{"formula": "(11-20)-oriented C2Ga2NbZr3 surface", "sg": "P3m1", "case": "8.1 Å slab", "xc": "PBEsol", "E_vac − EF [eV]": 3.1}
{"formula": "(1 0 0)-oriented PdTa2 surface", "sg": "P4/nmm", "case": "8.2 Å slab", "xc": "PBEsol", "E_vac − EF [eV]": 4.1}
{"formula": "(10-10)-oriented AlCTaZr surface", "sg": "P6_3mc", "case": "8.2 Å slab", "xc": "PBEsol", "E_vac − EF [eV]": 4.0}
{"formula": "(1 1 0)-oriented Al4ScY3 surface", "sg": "P4/mmm", "case": "9.9 Å slab", "xc": "AM05", "E_vac − EF [eV]": 2.7}
{"formula": "(1 1 0)-oriented Rh2SnY3 surface", "sg": "P4/mmm", "case": "9.5 Å slab", "xc": "r2SCAN", "E_vac − EF [eV]": 3.5}
{"formula": "VMoMnFeAl", "sg": "R3m", "case": "(11-20) surface, 6.1 Å film", "xc": "LDA", "E_vac − EF [eV]": 5.1}
{"formula": "CoCuRu", "case": "(10-10) film, ~9 Å thick", "xc": "PBEsol", "E_vac − EF [eV]": 4.8}
{"formula": "YZrGe", "sg": "P4/nmm", "case": "(100) surface, 4.1 Å film", "xc": "vdW-DF-cx", "E_vac − EF [eV]": 2.4}
{"formula": "PdAg4Sn", "case": "(100) film, about 9 Å thick (on the ordered crystal's own axes), with Cu for the outermost Ag", "xc": "PBEsol", "E_vac − EF [eV]": 4.8}
{"formula": "(0 1 0)-oriented S2Sc6SeTe3 surface", "sg": "C2/m", "case": "11.6 Å slab", "xc": "HSE06", "E_vac − EF [eV]": 3.0}
{"formula": "Mo3NS5Se6Ta3", "case": "sheet, middle dopant–dopant configuration", "xc": "r2SCAN", "remark": "doubtful", "E_vac − EF [eV]": 5.9}
{"formula": "AlW", "case": "(001) film, parent-cubic {100} orientation, with a thickness of about 12 Å", "xc": "HSE06", "remark": "doubtful", "E_vac − EF [eV]": 3.4}
{"formula": "(1 0 0)-oriented Mo8Ti surface", "sg": "C2/m", "case": "12.0 Å slab", "xc": "LDA", "E_vac − EF [eV]": 3.9}
{"formula": "CuNiY", "case": "(110) film, approximately 9 Å thick, indexed in the ordered unit cell, with Ag on the outermost Cu sites", "xc": "r2SCAN", "E_vac − EF [eV]": 3.6}
{"formula": "(1 0 1)-oriented Sb2SiV4 surface", "sg": "I4/mcm", "case": "10.5 Å slab", "xc": "WC", "E_vac − EF [eV]": 4.3}
{"formula": "(1 0 0)-oriented Sc5SnTe5 surface", "sg": "C2/m", "case": "12.2 Å slab", "xc": "r2SCAN", "E_vac − EF [eV]": 3.9}